DFT results

When the band of the Si-O stretch of O bonded to Hf and Si (mixed with the antisymmetric Hf-O stretch of O bonded to Hf and Si; Si-O stretch of OH bonded to Si; the lower in wavenumber of 2 such; one mode per cell) at the reacting site after the step O-H* + O-HfI3* → (O)2HfI2* + HI (earlier: HfI4 binds at O-H and loses I as HI) on amorphous SiO2 with 4.1 OH per nm² (1.5 nm² cell) is calculated with r²SCAN+rVV10 (remark: such values missed their lab check in r2SCAN+rVV10; one small patch, and a learned potential made the glass; the product may have lower forms), the ω_harm is 983 cm-1.